Simulation summary

Formula	Symmetry	System	Theory	Remark	Result
PtPdCo2Si4	Pm	-3% uniaxial strain along [010], other dimensions held	DFT (PBEsol)	doubtful: it includes the strain energy of another functional's geometry	energy relative to the unstrained cell -5.517 meV/atom
SnTe	-	free-standing 2D crystal, uniaxially strained in-plane by +0.75%, normal to a shortest lattice vector	PET-OMat-S (machine-learned potential)	-	energy relative to the unstrained cell 0.211 meV/atom; uniaxial stress, positive in tension 0.172 N/m
Mg2ScSe3F	P-6m2	+3% biaxial strain in (0001), no Poisson relaxation	DFT (PBE)	-	energy relative to the unstrained cell 18.27 meV/atom; mean in-plane stress, positive in tension 4.989 GPa
SO6I2	C2/c	+1.5% shear deformation between [010] and [100]	PET-OMat-S+D3(BJ) (machine-learned potential)	-	energy relative to the unstrained cell 0.460 meV/atom; shear stress 0.581 GPa